Calculated properties

compound & space group & system & theory & remark & result \\
\hline
Co4 Ta1 Zr1 & F-43m & neutral tantalum-on-zirconium antisite defect, 24-atom cell, from the pure elements & DFT (r2SCAN) & - & defect formation energy 0.00 eV \\
orthorhombic perovskite YGaO$_3$ & - & (001) face, 10.5 Å film & PET-OMAD-S (machine-learned potential) & - & surface energy 1.42 J/m² \\
Bi1 Te1 Y2 & R-3m & (11-20) face, 10.9 Å film & AM05 & - & work function 2.93 eV \\
ScZr3Sn2 & P-4m2 & Si substituting for Sn, 1 in 8 & DFT-PBEsol & - & density of states within about 0.4 eV of the Fermi level 0.875 states/eV per atom \\
Sb2 Se2 Te1 & C2/m & - & r2SCAN+D4 & - & calculated band gap 0.50 eV \\
Ga1 Mg1 Pt2 & P6$_3$/mmc & neutral gallium vacancy defect, 32-atom cell, from the pure elements & hybrid DFT (HSE06) & doubtful: it includes the strain energy of another functional's geometry & defect formation energy 2.79 eV \\
CsRbTlSb & Imm2 & (010) surface, 6.2 Å film & DFT-PBEsol & - & electron affinity 1.12 eV \\
Pb1 Te2 Zn1 & P3m1 & - & DFT-PBEsol & doubtful: it includes the strain energy of another functional's geometry & energy of formation -0.18 eV per atom \\
Al1 Ba1 Ga1 S4 & P4/nbm & - & DFT (r2SCAN) & - & energy of formation -1.57 eV per atom \\
Ag2 Ge1 Te4 Zn1 & I-4 & substitutional vanadium impurity at the germanium site, 1 in 4 & DFT (r2SCAN) & - & lattice constant a 6.338 Å; lattice constant c 12.13 Å; mean distance from the doped site to its 4 nearest neighbours 2.593 Å; change in volume per atom -0.308 % \\
K1 N2 Ta1 & I-42d & - & hybrid DFT (HSE06) & - & energy of formation -0.96 eV per atom \\
Ni1 Sc1 Zn4 & Pmma & substitutional manganese impurity at the scandium site, 1 in 4 & DFT-PBEsol & - & density of states within about 0.4 eV of the Fermi level 0.480 states/eV per atom; spin polarisation near the Fermi level -6.71 %; net spin moment of the cell 3.514 μB; largest spin moment on one atom 3.610 μB \\
Zr6PtPd & Pm-3 & neutral Pt vacancy, 32-atom cell & r2SCAN+SOC & - & density of states within about 0.4 eV of the Fermi level 1.097 states/eV per atom \\
As5 Ga1 In4 & Cm & neutral gallium-on-indium antisite defect (site 1 of 4), 30-atom cell, from the pure elements & DFT-PBEsol & - & defect formation energy -0.18 eV \\
Cd1 Hg5 Te6 & P31m & - & PET-OMAD-S (machine-learned potential) & - & energy of formation -0.17 eV per atom \\
Ru1 Si1 Ta1 & Pnma & (010) face, 7.7 Å film & DFT (r2SCAN) & - & work function 4.71 eV \\
Ca3 In2 Mg2 & - & thin film exposing the (001) face, about 10 Å thick (on the ordered crystal's own axes), with Sr for the outermost Ca & DFT-PBEsol & - & work function 2.39 eV \\
C2 O1 Ti3 & C2/m & substitutional tin impurity at the titanium site (site 1 of 2), 1 in 18 & DFT-PBEsol & - & substitution energy 6.00 eV \\
Ge1 Pt5 Sc2 & Pbam & - & r2SCAN-L & doubtful: it includes the strain energy of another functional's geometry & energy of formation -0.92 eV per atom \\
Hf1 N1 Ti2 & Cmmm & substitutional chromium impurity at the titanium site, 1 in 18 & DFT (r2SCAN) & - & substitution energy 1.54 eV \\
Fe4 Pd3 Pt2 & C2/m & (001) face, 15.3 Å film & DFT (LDA) & doubtful: it includes the strain energy of another functional's geometry & surface energy 2.46 J/m² \\
SrZn & Pnma & - & optB88-vdW & doubtful: it includes the strain energy of another functional's geometry & energy of formation -0.27 eV per atom \\
BaTeSe2 & C2/c & - & MGGAC & - & calculated smallest direct gap 1.207 eV \\
Al1 Au1 Nb1 & P6$_3$/mmc & (11-20) face, 8.8 Å film & MVS & - & density of states within about 0.2 eV of the Fermi level 0.664 states/eV per atom \\
Sc6Mn3AlGa2C3 & C2/m & - & DFT-PBEsol & - & energy of formation -0.53 eV per atom \\
Al1 As6 In5 & P31m & - & DFT (r2SCAN) & - & calculated band gap 0.50 eV \\
Ga4 Mg5 Zn1 & P4/mmm & neutral zinc-on-gallium antisite defect (site 2 of 2), 40-atom cell & DFT (r2SCAN) & - & density of states within about 0.4 eV of the Fermi level 0.321 states/eV per atom \\
Ti2Cr2CN3 & R-3m & neutral Cr vacancy, 32-atom cell, from the pure elements & MS-B86bl & doubtful: it includes the strain energy of another functional's geometry & defect formation energy 1.96 eV \\
Al5 Ni3 Pt2 & P4/mmm & - & DFT-PBEsol & - & density of states within about 0.2 eV of the Fermi level 0.391 states/eV per atom \\
La3 O6 Y1 & R-3 & - & hybrid DFT (HSE06) & - & lattice constant a 10.11 Å; lattice constant c 11.77 Å \\
Al2 N6 Sc3 Y1 & Cm & - & hybrid DFT (HSE06) & - & mean distance from Sc to its 6 nearest neighbours 2.231 Å; mean distance from Y to its 6 nearest neighbours 2.309 Å \\
Cr1 F1 O4 P1 & C2/c & neutral chromium-on-phosphorus antisite defect, 28-atom cell & DFT (r2SCAN) & - & net spin moment of the cell 9 μB; largest spin moment on one atom 2.022 μB \\